DFT results

HfSnSe$_4$ (P$\bar{3}$m1), As$_\text{Se}$ (next to 3 Sn), on 1 of 16 sublattice sites | DFT-HSE06 (remark: doubtful: the k-mesh, or the interpolation on it, may be too coarse) | calculated widest band gap in the vicinity of the Fermi level 0.374 eV | net μ$_{spin}$ per cell 1 Bohr magnetons | highest spin magnetic moment among all atomic sites 0.276 Bohr magnetons
Co5Pt6Ni (Immm), (001) surface, 5.6 Å film | DFT-PBEsol | density of states N(E) averaged over approximately E$_F$ ± 0.2 eV 1.640 states/eV per atom | DOS spin polarization near E$_F$ -63.21 % | highest spin magnetic moment among all atomic sites 2.083 Bohr magnetons
InGa5AlSb7 (Cm), Sn substituting for Sb (site 4 of 7), 1 in 21 | DFT-r2SCAN | lattice parameter along the a axis 7.574 Å | cell length b 4.377 Å | c-axis length 25.23 Å | average bond length at the dopant site (4 nearest neighbors) 2.664 Å | relative change in mean atomic volume -0.128 %
ordered SnS$_{1.5}$Se$_{0.5}$ (C2/m), 2D sheet, layer number N = 1 | HSE06+D3 | avg. NN distance r$_{NN}$ 2.579 Å | thickness excluding van der Waals radii 3.322 Å | lattice parameter along the a axis 3.691 Å | cell length b 12.76 Å
CsSnBi (10$\bar{1}$0) (P6$_3$mc), 4.0 Å thick film | N12 | electron affinity 3.2 eV
IrN2 (P21/c), (010) surface, 9.8 Å film | rMS-RPBEl | work function Φ 4.6 eV
Mo$_2$CoNi$_2$Si$_4$ (10$\bar{1}$0) (P$\bar{3}$m1), 9.8 Å thick film | DFT-HSE06 | work function Φ 4.6 eV
SnZrNb$_2$S$_8$ (P3m1), neutral S$_\text{Sn}$, 48 atoms/cell | r2SCAN+D3(BJ) | density of states N(E) averaged over approximately E$_F$ ± 0.4 eV 0.345 states/eV per atom
chalcopyrite CuInS$_2$, Be$_\text{Cu}$, on 1 of 8 sublattice sites | SG4 | substitution energy E$_{sub}$ -0.1 eV
L10 VIr (P4/mmm), W$_\text{V}$, on 1 of 16 sublattice sites | DFT-PBEsol | density of states N(E) averaged over approximately E$_F$ ± 0.4 eV 1.022 states/eV per atom
Cu$_2$CdSiSe$_4$ (Pmn2$_1$), C$_\text{Se}$ (site 2 of 3), on 1 of 16 sublattice sites | DFT-r2SCAN | substitution energy E$_{sub}$ 3.5 eV
In$_5$AlAs$_4$Sb$_2$ (P3m1), neutral F$_\text{i}$, 36-atom cell, chemical potentials of the pure elements | DFT-PBEsol | ΔE$_f$ -2.4 eV
Zr3Cu4Si4 (C2/m), Ta substituting for Zr (12-fold site), 1 in 9 | DFT-r2SCAN | substitution energy E$_{sub}$ 1.5 eV
ScAgSe$_2$ (P$\bar{3}$m1), Ti$_\text{Sc}$, on 1 of 9 sublattice sites | DFT-PBEsol (remark: doubtful: the moment doesn't fit the electron count, so bands are partly filled on this k-mesh) | net μ$_{spin}$ per cell 0.554 Bohr magnetons | highest spin magnetic moment among all atomic sites 0.417 Bohr magnetons
Cu2CdGeTe4 (I-42m), Sn substituting for Cd, 1 in 5 | AM05 (remark: doubtful: it includes the strain energy of another functional's geometry) | substitution energy E$_{sub}$ 0.9 eV
Ti$_4$NiGaN$_2$ (11$\bar{2}$0) (P$\bar{6}$m2), 4.4 Å thick film | r2SCAN+rVV10 | work function Φ 3.6 eV